adsorbate-free Ir(111), surface Ir atom (bonded to 9 Ir, and to Cl and Hf of the adsorbate; 0.1 Å above the adsorbate-free surface's top heavy atom) beside intact adsorbed HfCl4, coverage 0.98 × 10¹⁴ cm⁻² | PBEsol ΔSCF on r²SCAN+rVV10 geometries (remark: its lab check passed, but had no case like this) | Ir 4f7/2 core-electron binding energy (CEBE) from E_F on a scale anchored to one measured line: 60.53 eV | Ir 4f7/2 CLS relative to the substrate component: -0.28 eV